Computed values

When the reaction Ir(EtCp)(CO)2* → Ir(CO)2* + (EtCp)* on Ir(111) is calculated with rev-vdW-DF2, the Ir-C distance in the transition state (breaking bond) is 2.39 Å, the magnitude of the transition state's imaginary frequency (rigid slab) is 116 cm-1, the net Bader charge on the adsorbate in the transition state is -0.20 e and the zero-point correction to the forward barrier is -0.03 eV.